Simulation summary

DFT-PBEsol predicts that a Bi_{Sb} center (site 3 of 4) in Al2In3AsSb4 (C2, no. 5) (1 in every 12 substituted) has a ΔE_sub of 0.45 eV.
optB86b-vdW predicts that a Se_{O} center (next to 1 Ir) in IrBa2O4 (I4/mmm, no. 139) (1 in every 20 substituted) (remark: doubtful: it includes the strain energy of another functional's geometry) has a ΔE_sub of 3.18 eV.
WC gives vanadium on the platinum site in PtCuF6 (R-3, no. 148) (1 in every 4 substituted) (remark: doubtful: it includes the strain energy of another functional's geometry) a ΔE_sub of -8.54 eV.
rev-vdW-DF2 gives a Be_{Sb} center (site 2 of 3) in SbTe (P-3m1, no. 164) (1 in every 18 substituted) a ΔE_sub of 0.46 eV.